Calculated properties

Within r2SCAN, amorphous In₃₀.₇W₅.₈O₆₃.₅ (remark: a learned potential made the glass) is found to have a static dielectric constant of 18.4.
Within r2SCAN, amorphous La₃₁.₇Hf₆.₉O₆₁.₄ (remark: a learned potential made the glass) is found to have a static dielectric constant of 24.8.
amorphous Si₂₆.₆Al₅.₅Na₄.₄O₆₃.₆ was studied in r2SCAN (remark: a learned potential made the glass), where its static dielectric constant equals 4.66.
Within r2SCAN, amorphous Hf34Al33Zr33 oxide (remark: a learned potential made the glass) is found to have a static dielectric constant of 16.6.
amorphous GeSeS (atomic ratio Ge:Se:S = 40:23:37) was studied in r2SCAN (remark: a learned potential made the glass), where its static dielectric constant equals 12.5.
amorphous Si₂₇.₉Li₁₀.₉O₆₁.₂ was studied in r2SCAN (remark: a learned potential made the glass), where its static dielectric constant equals 5.03.
Within r2SCAN, amorphous Al₂₃.₂Nb₁₂O₆₄.₈ (remark: a learned potential made the glass) is found to have a static dielectric constant of 12.3.
amorphous Al–Mg–B–O–N (24.6 at.% Al, 15.4 at.% Mg, 4 at.% B, 51.5 at.% O and 4.5 at.% N) was studied in r2SCAN (remark: a learned potential made the glass), where its static dielectric constant equals 8.20.